Simulation summary

HSE06 run on dysprosium sesquioxide (Dy2O3) (Ia-3, No. 206), carbon substitutional on dysprosium, 24d site, 6-fold O coordination, mean distance 2.28 Å (remark: a further charge may be stable; this method missed its lab check) finished: max. stable charge state q = 1 e, q_min (lowest stable charge state) = -3 e
DD-RSH-CAM run on wurtzite CdS (P63mc), Hf on Cd's site (remark: a further charge may be stable) finished: max. stable charge state q = 2 e, q_min (lowest stable charge state) = 0.00 e
HSE06 run on 2H-WS2 (P63/mmc), interstitial Ru (remark: a lower state may be missing; a charge may not be stable; this method missed its lab check) finished: max. stable charge state q = 2 e, q_min (lowest stable charge state) = -2 e
r2SCAN+rVV10 with HSE06 band edges run on 2H-MoSe2 (P63/mmc), C on Se's site (remark: a further charge may be stable) finished: max. stable charge state q = 0.00 e, q_min (lowest stable charge state) = -1 e
HSE06 run on Al7BN8 (Cm), H on N's site, an ordered alloy, on the 2a site with 1 B + 3 Al neighbours at a mean 1.83 Å finished: max. stable charge state q = 2 e
r2SCAN+rVV10 with HSE06 band edges run on rhombohedral moly disulfide, phosphorus substitutional on sulfur, substitutional site 3a, coordination number 3 with Mo ligands, mean bond length at the site 2.40 Å (remark: this method missed its lab check) finished: max. stable charge state q = 0.00 e, q_min (lowest stable charge state) = -1 e
r2SCAN with HSE06 band edges run on monoclinic zirconium(IV) oxide (P21/c, No. 14), silicon substitutional on oxygen, 4e Wyckoff site with mixed coordination by zirconium (3) and oxygen (1), ⟨d⟩ = 2.21 Å over all neighbours (remark: a further charge may be stable) finished: max. stable charge state q = 6 e, q_min (lowest stable charge state) = -2 e
HSE06 run on cuprite (red copper oxide), gallium substitutional on copper (remark: a further charge may be stable) finished: max. stable charge state q = 1 e, q_min (lowest stable charge state) = 0.00 e
HSE06 run on zinc-blende carborundum, boron substitutional on carbon (remark: a lower state may be missing; a further charge may be stable; not checked against measurements) finished: max. stable charge state q = 1 e, q_min (lowest stable charge state) = -1 e
r2SCAN+rVV10 with HSE06 band edges run on romarchite (tin(II) oxide), fluorine substitutional on oxygen (remark: this method missed its lab check) finished: max. stable charge state q = 1 e, q_min (lowest stable charge state) = 0.00 e
HSE06 run on zinc-blende boron monophosphide (F-43m, No. 216), interstitial titanium atom (remark: a lower state may be missing; this method missed its lab check) finished: max. stable charge state q = 2 e, q_min (lowest stable charge state) = -1 e
HSE06 run on CuAu-ordered Ga0.5Al0.5As, sulfur substitutional on arsenic, chemically ordered alloy (remark: this method missed its lab check) finished: max. stable charge state q = 1 e, q_min (lowest stable charge state) = 0.00 e